Computed values

## wurtzite gallium mononitride (P63mc, #186), beryllium–fluorine defect pair (Be_Ga–F_N), in its lowest form at each charge
HSE06 results
remark: a charge isn't stable at this strain; not checked against measurements
ε(+1/-1) − E_VBM at +2% biaxial (001) strain: 3.029 eV

## hafnium zirconate (HfZrO4) (Pc, #7), carbon–magnesium defect pair (C_O–Mg_Hf), an ordered alloy, in its lowest form at each charge
HSE06 results
remark: the supercell may bias an open shell's anisotropy; a charge isn't stable at this strain; not checked against measurements
ε(-1/-2) − E_VBM at +2% biaxial (001) strain: 3.582 eV